DFT results

Measurements on GaSb (A5, I41/amd) find a superconducting temperature of 4.24 K (high-pressure phase, 120 kbar, 77 K, annealed). Within DFT-r2SCAN, cubic GaSb is found to have an EPC constant λ at a p-type doping level of 0.1 holes/atom (r2SCAN) of 0.30, a logarithmic average phonon frequency ω$_{log}$ at 0.1 holes per atom in r2SCAN of 13.2 meV, a r2SCAN-based critical temperature for superconductivity in anisotropic theory under p-type doping of 0.1 holes per atom of 0.0 K and a superconducting T$_c$ at 0.1 holes/atom (r2SCAN) of 0.0 K. Within DFT-r2SCAN, MgCd2Te3 (Cc) is found to have an EPC constant λ at a p-type doping level of 0.1 holes/atom (r2SCAN) of 0.33, a logarithmic average phonon frequency ω$_{log}$ at 0.1 holes per atom in r2SCAN of 5.4 meV, a r2SCAN-based critical temperature for superconductivity in anisotropic theory under p-type doping of 0.1 holes per atom of 0.0 K and a superconducting T$_c$ at 0.1 holes/atom (r2SCAN) of 0.0 K. Ga$_4$SnSb$_2$Se (I$\bar{4}$2m, tetragonal) was studied in DFT-r2SCAN, where its EPC constant λ at a p-type doping level of 0.1 holes/atom (r2SCAN) equals 0.65, its logarithmic average phonon frequency ω$_{log}$ at 0.1 holes per atom in r2SCAN equals 10.9 meV, its r2SCAN-based critical temperature for superconductivity in anisotropic theory under p-type doping of 0.1 holes per atom equals 3.3 K and its superconducting T$_c$ at 0.1 holes/atom (r2SCAN) equals 3.3 K. Within DFT-r2SCAN, Cu$_2$ZnGeSe$_2$S$_2$ (C2, monoclinic) is found to have an EPC constant λ at a p-type doping level of 0.1 holes/atom (r2SCAN) of 0.26, a logarithmic average phonon frequency ω$_{log}$ at 0.1 holes per atom in r2SCAN of 14.4 meV, a r2SCAN-based critical temperature for superconductivity in anisotropic theory under p-type doping of 0.1 holes per atom of 0.0 K and a superconducting T$_c$ at 0.1 holes/atom (r2SCAN) of 0.0 K. AgCuMgSiTe$_4$ (I$\bar{4}$, tetragonal) was studied in DFT-r2SCAN, where its EPC constant λ at a p-type doping level of 0.1 holes/atom (r2SCAN) equals 0.48, its logarithmic average phonon frequency ω$_{log}$ at 0.1 holes per atom in r2SCAN equals 7.6 meV, its r2SCAN-based critical temperature for superconductivity in anisotropic theory under p-type doping of 0.1 holes per atom equals 0.8 K and its superconducting T$_c$ at 0.1 holes/atom (r2SCAN) equals 0.7 K. Within DFT-r2SCAN, Ag$_2$CdSiSe$_4$ (Pmn2$_1$, orthorhombic) is found to have an EPC constant λ at a p-type doping level of 0.1 holes/atom (r2SCAN) of 0.62, a logarithmic average phonon frequency ω$_{log}$ at 0.1 holes per atom in r2SCAN of 4.7 meV, a r2SCAN-based critical temperature for superconductivity in anisotropic theory under p-type doping of 0.1 holes per atom of 1.2 K and a superconducting T$_c$ at 0.1 holes/atom (r2SCAN) of 1.1 K. Cu$_2$HgGeSe$_2$S$_2$ (C2, monoclinic) was studied in DFT-r2SCAN, where its EPC constant λ at a p-type doping level of 0.1 holes/atom (r2SCAN) equals 0.28, its logarithmic average phonon frequency ω$_{log}$ at 0.1 holes per atom in r2SCAN equals 11.5 meV, its r2SCAN-based critical temperature for superconductivity in anisotropic theory under p-type doping of 0.1 holes per atom equals 0.0 K and its superconducting T$_c$ at 0.1 holes/atom (r2SCAN) equals 0.0 K. Within DFT-r2SCAN, Zr3Ni3Sb4 (I-43d) is found to have an EPC constant λ at a p-type doping level of 0.1 holes/atom (r2SCAN) of 0.99, a logarithmic average phonon frequency ω$_{log}$ at 0.1 holes per atom in r2SCAN of 11.7 meV, a r2SCAN-based critical temperature for superconductivity in anisotropic theory under p-type doping of 0.1 holes per atom of 9.9 K and a superconducting T$_c$ at 0.1 holes/atom (r2SCAN) of 9.3 K. Within DFT-r2SCAN, CdBe$_4$Te$_5$ (I$\bar{4}$m2, tetragonal) is found to have an EPC constant λ at a p-type doping level of 0.1 holes/atom (r2SCAN) of 0.28, a logarithmic average phonon frequency ω$_{log}$ at 0.1 holes per atom in r2SCAN of 15.7 meV, a r2SCAN-based critical temperature for superconductivity in anisotropic theory under p-type doping of 0.1 holes per atom of 0.1 K and a superconducting T$_c$ at 0.1 holes/atom (r2SCAN) of 0.0 K. Hg$_5$Ga$_2$Te$_8$ (I$\bar{4}$m2, tetragonal) was studied in DFT-r2SCAN, where its EPC constant λ at a p-type doping level of 0.1 holes/atom (r2SCAN) equals 0.34, its logarithmic average phonon frequency ω$_{log}$ at 0.1 holes per atom in r2SCAN equals 5.0 meV, its r2SCAN-based critical temperature for superconductivity in anisotropic theory under p-type doping of 0.1 holes per atom equals 0.0 K and its superconducting T$_c$ at 0.1 holes/atom (r2SCAN) equals 0.0 K. Ag$_2$CdSnSeS$_3$ (Cm, monoclinic) was studied in DFT-r2SCAN, where its EPC constant λ at a p-type doping level of 0.1 holes/atom (r2SCAN) equals 0.35, its logarithmic average phonon frequency ω$_{log}$ at 0.1 holes per atom in r2SCAN equals 8.1 meV, its r2SCAN-based critical temperature for superconductivity in anisotropic theory under p-type doping of 0.1 holes per atom equals 0.2 K and its superconducting T$_c$ at 0.1 holes/atom (r2SCAN) equals 0.1 K. Within DFT-r2SCAN, Ag$_2$CdGeS$_4$ (I$\bar{4}$2m, tetragonal) is found to have an EPC constant λ at a p-type doping level of 0.1 holes/atom (r2SCAN) of 0.44, a logarithmic average phonon frequency ω$_{log}$ at 0.1 holes per atom in r2SCAN of 9.7 meV, a r2SCAN-based critical temperature for superconductivity in anisotropic theory under p-type doping of 0.1 holes per atom of 0.7 K and a superconducting T$_c$ at 0.1 holes/atom (r2SCAN) of 0.6 K. Ag2SnTeS2 (Cmc21) was studied in DFT-r2SCAN, where its EPC constant λ at a p-type doping level of 0.1 holes/atom (r2SCAN) equals 0.43, its logarithmic average phonon frequency ω$_{log}$ at 0.1 holes per atom in r2SCAN equals 6.6 meV, its r2SCAN-based critical temperature for superconductivity in anisotropic theory under p-type doping of 0.1 holes per atom equals 0.4 K and its superconducting T$_c$ at 0.1 holes/atom (r2SCAN) equals 0.4 K. Within DFT-r2SCAN, AgHg$_2$AlTe$_4$ (I$\bar{4}$2m, tetragonal) is found to have an EPC constant λ at a p-type doping level of 0.1 holes/atom (r2SCAN) of 0.47, a logarithmic average phonon frequency ω$_{log}$ at 0.1 holes per atom in r2SCAN of 5.9 meV, a r2SCAN-based critical temperature for superconductivity in anisotropic theory under p-type doping of 0.1 holes per atom of 0.5 K and a superconducting T$_c$ at 0.1 holes/atom (r2SCAN) of 0.5 K. MgBeSi2P4 (I-4) was studied in DFT-r2SCAN, where its EPC constant λ at a p-type doping level of 0.1 holes/atom (r2SCAN) equals 0.86, its logarithmic average phonon frequency ω$_{log}$ at 0.1 holes per atom in r2SCAN equals 20.8 meV, its r2SCAN-based critical temperature for superconductivity in anisotropic theory under p-type doping of 0.1 holes per atom equals 13.6 K and its superconducting T$_c$ at 0.1 holes/atom (r2SCAN) equals 12.5 K. wurtzstannite Cu$_2$CdGeS$_4$ was studied in DFT-r2SCAN, where its EPC constant λ at a p-type doping level of 0.1 holes/atom (r2SCAN) equals 0.23, its logarithmic average phonon frequency ω$_{log}$ at 0.1 holes per atom in r2SCAN equals 13.8 meV, its r2SCAN-based critical temperature for superconductivity in anisotropic theory under p-type doping of 0.1 holes per atom equals 0.0 K and its superconducting T$_c$ at 0.1 holes/atom (r2SCAN) equals 0.0 K. Within DFT-r2SCAN, MgHg$_2$S$_3$ (Imm2, orthorhombic) is found to have an EPC constant λ at a p-type doping level of 0.1 holes/atom (r2SCAN) of 0.29, a logarithmic average phonon frequency ω$_{log}$ at 0.1 holes per atom in r2SCAN of 7.5 meV, a r2SCAN-based critical temperature for superconductivity in anisotropic theory under p-type doping of 0.1 holes per atom of 0.0 K and a superconducting T$_c$ at 0.1 holes/atom (r2SCAN) of 0.0 K. Cu$_2$HgGeSeS$_3$ (Cm, monoclinic) was studied in DFT-r2SCAN, where its EPC constant λ at a p-type doping level of 0.1 holes/atom (r2SCAN) equals 0.26, its logarithmic average phonon frequency ω$_{log}$ at 0.1 holes per atom in r2SCAN equals 12.7 meV, its r2SCAN-based critical temperature for superconductivity in anisotropic theory under p-type doping of 0.1 holes per atom equals 0.0 K and its superconducting T$_c$ at 0.1 holes/atom (r2SCAN) equals 0.0 K. chalcopyrite CuGaTe2 (I-42d) was studied in DFT-r2SCAN, where its EPC constant λ at a p-type doping level of 0.1 holes/atom (r2SCAN) equals 0.19, its logarithmic average phonon frequency ω$_{log}$ at 0.1 holes per atom in r2SCAN equals 9.7 meV, its r2SCAN-based critical temperature for superconductivity in anisotropic theory under p-type doping of 0.1 holes per atom equals 0.0 K and its superconducting T$_c$ at 0.1 holes/atom (r2SCAN) equals 0.0 K. Ag$_2$In$_2$Te$_3$S (C2, monoclinic) was studied in DFT-r2SCAN, where its EPC constant λ at a p-type doping level of 0.1 holes/atom (r2SCAN) equals 0.38, its logarithmic average phonon frequency ω$_{log}$ at 0.1 holes per atom in r2SCAN equals 6.2 meV, its r2SCAN-based critical temperature for superconductivity in anisotropic theory under p-type doping of 0.1 holes per atom equals 0.2 K and its superconducting T$_c$ at 0.1 holes/atom (r2SCAN) equals 0.2 K. Within DFT-r2SCAN, AgCuZnSiTe$_4$ (I$\bar{4}$, tetragonal) is found to have an EPC constant λ at a p-type doping level of 0.1 holes/atom (r2SCAN) of 0.27, a logarithmic average phonon frequency ω$_{log}$ at 0.1 holes per atom in r2SCAN of 8.6 meV, a r2SCAN-based critical temperature for superconductivity in anisotropic theory under p-type doping of 0.1 holes per atom of 0.0 K and a superconducting T$_c$ at 0.1 holes/atom (r2SCAN) of 0.0 K. Within DFT-r2SCAN, CuIn$_2$AsTe$_2$ (I$\bar{4}$m2, tetragonal) is found to have an EPC constant λ at a p-type doping level of 0.1 holes/atom (r2SCAN) of 0.21, a logarithmic average phonon frequency ω$_{log}$ at 0.1 holes per atom in r2SCAN of 8.1 meV, a r2SCAN-based critical temperature for superconductivity in anisotropic theory under p-type doping of 0.1 holes per atom of 0.0 K and a superconducting T$_c$ at 0.1 holes/atom (r2SCAN) of 0.0 K. Within DFT-r2SCAN, CdGaSbTe (R3m, rhombohedral) is found to have an EPC constant λ at a p-type doping level of 0.1 holes/atom (r2SCAN) of 0.32, a logarithmic average phonon frequency ω$_{log}$ at 0.1 holes per atom in r2SCAN of 9.3 meV, a r2SCAN-based critical temperature for superconductivity in anisotropic theory under p-type doping of 0.1 holes per atom of 0.0 K and a superconducting T$_c$ at 0.1 holes/atom (r2SCAN) of 0.0 K. Within DFT-r2SCAN, chalcopyrite ZnSiAs2 (I-42d) is found to have an EPC constant λ at a p-type doping level of 0.1 holes/atom (r2SCAN) of 0.45, a logarithmic average phonon frequency ω$_{log}$ at 0.1 holes per atom in r2SCAN of 15.9 meV, a r2SCAN-based critical temperature for superconductivity in anisotropic theory under p-type doping of 0.1 holes per atom of 1.1 K and a superconducting T$_c$ at 0.1 holes/atom (r2SCAN) of 1.1 K.